First-principles data

Crystal, Case, Theory, Remark, Reverse activation barrier from the separately adsorbed products [eV]
reaction C6H6* → cyclo[CCHCHCHCHCH]* + H* on Si-terminated Mo3Si(110) precovered with 17.7 Si per nm², 1.35 nm² cell, r2SCAN+rVV10//rev-vdW-DF2, the same calculation in rev-vdW-DF2 missed its lab check on clean surfaces' barriers; the surface itself rearranges; the layer rearranges into a lower form than its reference; the search may have missed a lower arrangement of the layer, 1.35
CH3OH* → CH2OH* + H* on Ir(211) precovered with 9.1 CO/nm², 1.09 nm² cell, RPBE//rev-vdW-DF2, "the layer rearranges into a higher form than its reference, and a lower one may exist", 0.55
the reaction OH* → H* + O* on Al/Rh-terminated RhAl(110) precovered with 5.9 Al(CH3) per nm², 1.01 nm² cell, r2SCAN+rVV10//rev-vdW-DF2, "the same calculation in rev-vdW-DF2 missed its lab check on clean surfaces' barriers; an adsorbed state may be short-lived; the layer rearranges into a higher form than its reference, and a lower one may exist; only an estimate, as no saddle converged", 0.42
"dissociation of adsorbed Si3H8 into adsorbed SiH3SiH2SiH2 and H on I-covered, Si-terminated tetragonal MoSi2(112) (5.6 I nm⁻²)", 1.24 nm² cell, RPBE//rev-vdW-DF2, "the surface itself rearranges; the layer rearranges into a higher form than its reference, and a lower one may exist; the barrier may be far too high, as the path may not begin at the reactant's lowest pose; the search may have missed a lower arrangement of the layer", 1.03
the reaction Mo(PF3)6* → Mo(PF3)5* + PF3* on Mo(110) precovered with 3.4 I per nm², 1.75 nm² cell, rev-vdW-DF2, "this method missed its lab check on clean surfaces' barriers; an adsorbed state may be short-lived; the barrier may be too high, as the path starts above the reactants' lowest state; only an estimate, as no saddle converged", 3.79
decomposition of adsorbed CH3OH to adsorbed CH3 and adsorbed OH on Ru(10-15) with 8.9 preadsorbed O atoms per nm², 1.35 nm² cell, r2SCAN+rVV10//rev-vdW-DF2, "the same calculation in rev-vdW-DF2 missed its lab check on clean surfaces' barriers; the layer rearranges into a higher form than its reference, and a lower one may exist; the search may have missed a lower arrangement of the layer", 1.99
reaction SiH2I2* → SiH2I* + I* on Ni-terminated δ-Ni2Si(100) (axes b < a < c) precovered with 5.7 I per nm², 1.05 nm² cell, RPBE//rev-vdW-DF2, "an adsorbed state may be short-lived; a lower path, on which other bonds change too, may exist", 0.65
the reaction H2O* → OH* + H* on Rh(211) precovered with 1.7 hfac per nm², "1.78 nm² cell, hfac: hexafluoroacetylacetonate", RPBE//rev-vdW-DF2, the layer has a lower arrangement that the search missed; counts from the reactant's rearranged layer; the search may have missed a lower arrangement of the layer, 1.21